First-principles data

Crystal	System	Theory	Remark	¹⁷O quadrupole coupling constant (C_Q) [MHz]
amorphous InGaZnO4	O atom (bonded to 1 Ga and 3 Zn; 2.98 Å from the defect) at an O vacancy (charge 0; the missing O was bonded to 2 Ga and 1 Zn; nearest metals In at 2.1 Å, Zn at 2.1 Å, Ga at 2.2 Å, Ga at 2.9 Å and In at 3.2 Å)	HSE06 on r2SCAN geometries	such values missed their lab check; a learned potential made the glass	-3.72